Simulation summary

Within r²SCAN, O$_{11}$Se$_2$V$_2$ (space group C2/c) is found to have a total magnetic moment per atom of 0.0 Bohr magnetons per atom. The (001) surface plane of B$_7$F$_{56}$FeSn$_{16}$ (space group Cm) was studied in r²SCAN+rVV10, where its specific surface energy equals 0.2 J m⁻². Within HSE, Be$_3$O$_4$Sr (space group P-62c) is found to have a calculated minimum direct band gap of 5.75 eV. Within the study of doping limits (r²SCAN+rVV10, against HSE06's band edges), HgMg$_3$Te$_4$ (space group P-43m) is found to have an n-type doping limit below the conduction band minimum of 0.03 eV and an E$_{pin}$(p-type) − E$_{VBM}$ of 0.36 eV. Al$_2$BeN$_4$Si (space group I-42m) was studied in HSE06+D3, where its total magnetic moment per atom equals 0.0 Bohr magnetons per atom. monoclinic B$_3$Ni$_4$ was studied in RPBE, where its DFT-RPBE adsorption energy E$_{ads}$ of H equals -0.21 eV. Within r²SCAN+rVV10, InSn3Bi (space group P21/m) is found to have an enthalpy of formation of 0.1 eV per atom. Within r²SCAN, LiNd2RuO6 (space group P21/c) is found to have a volume of 12 Å^3/atom. ScSiV (space group P4/nmm) was studied in r²SCAN+rVV10, where its density equals 4.17 g/cm^3, its E$_{hull}$ (compound itself excluded from the hull) equals 7 meV atom⁻¹, its energy of cohesion equals 5.34 eV per atom and its Fermi-level density of states equals 0.49 per eV per atom. The (100) surface plane of AsPdTe (space group P2$_1$3) was studied in r²SCAN (remark: on (100), O next to Pd, H to As), where its r²SCAN barrier height ΔE‡ for dissociating adsorbed H$_2$O equals 1.53 eV, its DFT-r2SCAN reaction barrier for H$_2$O dissociation starting from the free molecule and clean surface equals 1.31 eV, its energy of dissociatively adsorbed H$_2$O with adjacent fragments, using the r²SCAN functional equals 1.01 eV and its energy of the H$_2$O dissociation transition state with the r2SCAN functional equals 1.313 eV. The (110) surface of BaOsGa3 (space group Pm-3m) was studied in GGA-PBEsol, where its specific surface energy equals 1.3 J m⁻². The (331) surface plane of CeIr$_2$ (space group Fd-3m) was studied in GGA-PBEsol, where its work function Φ equals 3.6 eV. Within r²SCAN+rVV10, Au$_3$Bi$_2$Sn (space group Cmcm) is found to have an enthalpy of formation of -0.1 eV per atom. Within the study of a defect (r²SCAN, along one configuration coordinate), arsenic at the nitrogen position (AsN) in B$_9$MgN (space group R-3m) is found to have a FWHM of the defect emission band at 300 K of 0.44 eV and a defect Huang-Rhys factor S of 10.0. The (10-10) surface plane of Al$_3$Sb$_3$Ti$_4$Zr$_6$ (space group P-62m) was studied in r²SCAN, where its specific surface energy equals 1.7 J m⁻². Within r²SCAN+rVV10, a neutral vacancy on the selenium sublattice (VSe) in Ba$_2$InLaSe$_5$ (space group Cmc2$_1$) (Se-rich regime) is found to have a defect formation energy of 2.1 eV. Bi$_4$Cu$_4$Se$_9$ (space group Pnma) was studied in r²SCAN+rVV10, where its enthalpy of formation equals -0.3 eV per atom. Within r²SCAN, a neutral vacancy on the magnesium sublattice (VMg) in Cd$_2$MgTe$_3$ (space group Cc) is found to have a change in net magnetic moment per vacancy of 0.00 μB. Within r²SCAN+rVV10, fcc indium metal is found to have a total magnetic moment per atom of 0.0 Bohr magnetons per atom. Antimony at the gallium position (SbGa) in BaGa$_4$O$_7$ (space group C2/c) was studied in the study of a defect in HSE06 (with r²SCAN's lattice and size correction), where its donor level below the CBM (HSE06) equals 2.48 eV and its deepest defect energy level above the VBM or below the CBM, whichever is closer (DFT-HSE06) equals 1.81 eV. Within r²SCAN+rVV10, Cu2Al2Te3S (space group C2) is found to have an enthalpy of formation of -0.5 eV per atom. Within r²SCAN, AuCaO$_2$ (space group C2/m) is found to have a density of 7.96 g/cm^3, an E$_{hull}$ (compound itself excluded from the hull) of 82 meV atom⁻¹ and an energy of cohesion of 4.49 eV per atom. Within r²SCAN, the (001) surface of Hf2Ni4Cu3 (space group C2/m) (no spin) is found to have a specific surface energy of 2.0 J m⁻². Within r²SCAN, the (112) surface of HfCoSi (space group Pnma) is found to have a work function Φ of 4.2 eV. Ba$_4$FeO$_8$Pa (space group Cmmm) was studied in r²SCAN (on a learned potential's structures, which DFT didn't relax again where its forces were small, with any size correction from that potential's own relaxations) (remark: here with no correction for the supercell's size), where its diffusion barrier of oxygen vacancies along the easiest route equals 0.32 eV. InScTe$_3$ (space group R3m) was studied in r²SCAN, where its density equals 5.29 g/cm^3, its E$_{hull}$ (compound itself excluded from the hull) equals 11 meV atom⁻¹ and its energy of cohesion equals 3.59 eV per atom. Ga$_3$N$_{20}$O$_{56}$W (space group P1) was studied in r²SCAN, where its volume equals 13 Å^3/atom. CaMn(CO3)2 (space group R-3) was studied in r²SCAN, where its total magnetic moment per atom equals 0.0 Bohr magnetons per atom. The (001) surface plane of C$_3$O$_2$Zr$_6$ (space group C2/m) was studied in r²SCAN, where its meta-GGA (r2SCAN) adsorption energy for *H equals -1.41 eV. Within HSE, BaHfO$_6$SnSr (space group F-43m) is found to have a volume of 14 Å^3/atom. A neutral N vacancy in zinc-blende GaN (space group F-43m) was studied in r²SCAN, where its change in net magnetic moment per vacancy equals 0.00 μB. Within r²SCAN, Ge$_2$Sb$_2$Sc$_5$ (space group Cmce) is found to have a volume of 22 Å^3/atom.